First-principles data

| Compound | System | Functional | Remark | Barrier-crossing rate constant at 100 °C expressed as log10(k/s⁻¹) | Barrier-crossing rate constant at 200 °C expressed as log10(k/s⁻¹) | Barrier-crossing rate constant at 300 °C expressed as log10(k/s⁻¹) | Barrier-crossing rate constant at 400 °C expressed as log10(k/s⁻¹) |
|---|---|---|---|---|---|---|---|
| amorphous SiO2 with a surface OH density of 4.1 nm⁻² | reaction O-H* + O-SnI3* → (O)2SnI2* + HI (later ligand exchange; following O-H* + SnI4 → O-SnI3* + HI; the grafted Sn is bonded to one O of the surface), slab area 1.45 nm² per cell | transition-state theory on HSE06-D3(BJ)//r2SCAN+rVV10 with a CCSD(T) cluster correction | r2SCAN+rVV10 missed its lab check on barriers; one patch of a glass that a learned potential made | -7.8 | -3.5 | -0.7 | 1.3 |